When H2S adsorbed on hydroxylated wurtzite ZnO(0001), with 5.6 bridging OH per nm² (coverage 0.92 per nm², reacted: split into SH (on Zn) and H (on O), 1 S-H bond opened) is calculated with r2SCAN+rVV10 (remark: not checked against measurements; the slab has an unscreened polarization field; other products may be lower), the reactive adsorption energy relative to the gas-phase molecule (negative = exothermic) is -1.94 eV.
When gaseous GeF3Br (name: bromotrifluorogermane) is calculated with r2SCAN-D4//ωB97X-D3(BJ) (remark: this method's mean absolute error is over its lab check's limit), the ionization energy without geometry relaxation is 12.17 eV.
We ran PBEsol on rescaled r2SCAN geometries on cubic TiN (space group Fm3̄m, #225) (remark: not checked against measurements) and found that its area-normalised bulk conductance in the ballistic limit ([11̄0] direction, 300 K) is 1.27 ×10¹⁵ S/m².
We ran PBE0-D3(BJ) on r2SCAN+rVV10 geometries on one Ar atom in non-crystalline SiBCN with 8 atom % H (represented by Si₂₈B₂₄N₅₄C₈H₁₀) (guest in the most stable position of one cell, its centre 2.98 Å from the nearest atom of the empty glass, nearest guest–host pair Ar–H at 2.99 Å) (remark: not checked against measurements; the glass is a bond-switching model) and found that its incorporation energy relative to the isolated gas species (negative if bound) is -0.26 eV.